DFT results

[ωB97X-D3(BJ)] reactant complex of the gas-phase protolysis TiCpCl3 + N2H4 → Ti(NH2NH)CpCl2 + HCl, singlet state: length of the Ti–Cl bond that is cleaved in the reaction = 2.44 Å, Mayer bond order of the reaction's scissile Ti–Cl bond = 0.82, length of the H–N bond that is cleaved in the reaction = 1.01 Å, Mayer bond order of the reaction's scissile H–N bond = 0.92, Ti–N separation for the bond created by the reaction = 2.14 Å, Ti-N MBO (bond formed on reaction) = 1.02
[ωB97X-D3(BJ)] product complex of the gas-phase ligand exchange Ti(N(CH3)2)2Cl2 + Al(CH3)3 → Ti(N(CH3)2)2(CH3)Cl + Al(CH3)2Cl, singlet state: length of the Ti–Cl bond that is cleaved in the reaction = 2.56 Å, Mayer bond order of the reaction's scissile Ti–Cl bond = 0.54, length of the Al–C bond that is cleaved in the reaction = 3.96 Å, Mayer bond order of the reaction's scissile Al–C bond = 0.00, Ti–C separation for the bond created by the reaction = 2.06 Å, Ti-C MBO (bond formed on reaction) = 1.26
[ωB97X-D3(BJ)] gas-phase ligand exchange Ti(N(CH3)2)3Cp + AlCl3 → Ti(N(CH3)2)3Cl + AlCpCl2: new Ti–Cl bond length in the first product = 2.28 Å, MBO of the newly formed Ti–Cl bond in product 1 = 0.99, Hirshfeld charge of Ti in the first product = 0.45 e, r_Al–C (new bond in product 2) = 2.19 Å, Mayer bond order of the new Al-C bond in the second product = 2.18, Hirshfeld charge at the Al center of the second product = 0.46 e
[ωB97X-D3(BJ)] the reactant complex of the gas-phase protolysis Ti(NH2)Cl3 + NH3 → Ti(NH2)2Cl2 + HCl, singlet: length of the Ti–Cl bond that is cleaved in the reaction = 2.24 Å, Mayer bond order of the reaction's scissile Ti–Cl bond = 1.04, length of the H–N bond that is cleaved in the reaction = 1.02 Å, Mayer bond order of the reaction's scissile H–N bond = 0.96, Ti–N separation for the bond created by the reaction = 2.31 Å, Ti-N MBO (bond formed on reaction) = 0.38
[ωB97X-D3(BJ)] intermediate formed when Ti(CH₃)Cl₃ undergoes gas-phase ligand exchange with AlH(CH₃)₂ to yield TiH(CH₃)Cl₂ and Al(CH₃)₂Cl, 2S+1 = 1, both reactant-side and product-side bonds present: length of the Ti–Cl bond that is cleaved in the reaction = 2.44 Å, Mayer bond order of the reaction's scissile Ti–Cl bond = 0.59, length of the Al–H bond that is cleaved in the reaction = 1.72 Å, Mayer bond order of the reaction's scissile Al–H bond = 0.38, Ti–H separation for the bond created by the reaction = 1.77 Å, Ti-H MBO (bond formed on reaction) = 0.56
[ωB97X-D3(BJ)] reactant complex of the gas-phase abstraction TiCpCl3 + GeH3 → TiCpCl2 + GeH3Cl, total electron spin 1/2: length of the Ti–Cl bond that is cleaved in the reaction = 2.21 Å, Mayer bond order of the reaction's scissile Ti–Cl bond = 1.10, Ge–Cl separation for the bond created by the reaction = 3.51 Å, Ge-Cl MBO (bond formed on reaction) = 0.03